DFT results

gaseous GeCl2(OH), name: dichloro(hydroxo)germanium | binary-encounter-Bethe (BEB) theory on Hartree-Fock orbitals with an ωB97M-V threshold (remark: not checked against measurements) | total ionisation cross section σ$_{ion}$ for 10 eV electrons: 0.0475 Å² | total ionisation cross section σ$_{ion}$ for 12 eV electrons: 0.227 Å² | total ionisation cross section σ$_{ion}$ for 15 eV electrons: 1.11 Å² | total ionisation cross section σ$_{ion}$ for 20 eV electrons: 3.56 Å² | total ionisation cross section σ$_{ion}$ for 30 eV electrons: 7.00 Å² | total ionisation cross section σ$_{ion}$ for 50 eV electrons: 9.86 Å²
gaseous Se(OMe)2, name: dimethoxoselenium | binary-encounter-Bethe (BEB) theory on Hartree-Fock orbitals with an ωB97M-V threshold (remark: not checked against measurements) | total ionisation cross section σ$_{ion}$ for 10 eV electrons: 0.285 Å² | total ionisation cross section σ$_{ion}$ for 12 eV electrons: 0.714 Å² | total ionisation cross section σ$_{ion}$ for 15 eV electrons: 1.72 Å² | total ionisation cross section σ$_{ion}$ for 20 eV electrons: 3.98 Å² | total ionisation cross section σ$_{ion}$ for 30 eV electrons: 7.76 Å² | total ionisation cross section σ$_{ion}$ for 50 eV electrons: 11.1 Å²